First-principles data

Calculations on tetragonal MgBeTe2 (I-42d) with r2SCAN+rVV10 yield a calculated bandgap energy of 2.47 eV.
With r²SCAN, we obtain for orthorhombic LuNiSn2 (Cmcm) (non-spin-polarized) a calculated bandgap energy of 0.00 eV.
With r2SCAN+rVV10, we obtain for CuAlGeSe4 (I-4) a V/N of 22.9 Å^3/atom.
Calculations on monoclinic ZnBeSi2N4 (Pc) with r²SCAN yield a shear modulus μ of 150 GPa and an elastic modulus of 368 GPa.
Calculations on tetragonal MgAl2GeN4 (I-42m) with a fit to the RPA's screening (on r2SCAN's bands) yield an inverse screening length of 1.39 Å⁻¹.
With r2SCAN+DMFT at 600 K, we obtain for orthorhombic Ti2VO4 (Fdd2) a spectral weight on magnetic ions normalised to the total at the poorer edge of the DMFT energy gap, assigned 0 if there is no gap or a broad band sets it of 0.00 %.
Calculations on monoclinic C12TeF10 (bis(pentafluorophenyl) telluride) (P2_1) with r2SCAN+rVV10 yield a ρ_calc of 2.59 g/cc, a decomposition energy (negative if stable) of 422 meV/atom and a cohesive energy (E_coh) of 5.25 eV atom⁻¹.
Calculations on ScSbTe3 (Pnma) with r²SCAN yield a ρ_calc of 5.40 g/cc, a decomposition energy (negative if stable) of 12 meV/atom and a cohesive energy (E_coh) of 3.45 eV atom⁻¹.
Calculations on monoclinic YC (yttrium monocarbide) (C2/m) with optB86b-vdW yield a ΔHf of -0.34 eV atom⁻¹.
With HSE, we obtain for elpasolite Rb2NaScF6 a calculated bandgap energy of 9.38 eV.
With r²SCAN, we obtain for chalcopyrite ZnSnP2 (I-42d) a V/N of 22.6 Å^3/atom.
With r²SCAN, we obtain for monoclinic Ag2MgSiSe3S (Pc) a V/N of 24.3 Å^3/atom.
With r2SCAN+rVV10, we obtain for orthorhombic CaMgSi (calcium magnesium silicide) (Pnma) a K0 of 54 GPa.
With r²SCAN, we obtain for rhombohedral Sr3Ni3Ga4 (R3m) a calculated bandgap energy of 0.00 eV.
With r2SCAN, Reuss's bound at 300 K, we obtain for hexagonal Ta2MnFe3 (P6_3/mmc) a r2SCAN Reuss-averaged bulk modulus at room temperature of 175.4 GPa.
Calculations on wurtzite-derived Mg2PN3 (100) with r²SCAN yield a surface formation energy of 1.52 J m-2.
Calculations on τ-MnAl (P4/mmm) with r2SCAN+DMFT at 600 K with a fixed double counting yield a spectral weight on magnetic ions normalised to the total at the poorer edge of the DMFT energy gap, assigned 0 if there is no gap or a broad band sets it of 0.00 % and a DMFT average long-lived local moment per Mn atom of 2.35 μ_B.
Calculations on trigonal MgAu2In2 (P-3m1) with r²SCAN yield a net magnetic moment μ of 0.00 μ_B/atom.
Calculations on brucite magnesium hydroxide (P-3m1) with rev-vdW-DF2 yield a ΔHf of -1.82 eV atom⁻¹. In the lab, it shows a formation enthalpy of -925 kJ/mol (298 K).
With r2SCAN+rVV10, we obtain for the (10-12) surface of CaAuAs (P63/mmc) a surface formation energy of 0.90 J m-2.
Calculations on double perovskite Ca2ScTaO6 with r²SCAN yield a shear modulus μ of 98 GPa and an elastic modulus of 247 GPa.
Calculations on β-tellurium monoiodide (40-3) with r2SCAN+rVV10 yield a surface formation energy of 0.15 J m-2.
Calculations on HgSnBi2 (Pmmn) with r2SCAN+rVV10 yield an excess of the DOS just below EF over the DOS just above EF of 0.70 % and a DOS on the side of EF with fewer states of 0.44 per eV per atom.
Calculations on orthorhombic Ba2GeSe (Cmcm) with r2SCAN+rVV10 yield a calculated bandgap energy of 0.00 eV.